With HSE12s, we obtain for Zn5S3SeTe [R3m] (+3% (10-10) biaxial strain, out-of-plane dimension fixed) a computed band gap of 0.88 eV.
With HISS, we obtain for Co2Zn2Si [P-3m1] (in the Co2Al2Si lattice) a computed band gap of 0.00 eV.